Q: What does VASP (RPBE) give for Cu(111) with a lattice strain of −1.5% (250 °C, 100 Pa) (remark: counted from water less hydrogen)?
A: The ΔE(O*) is 1.11 eV.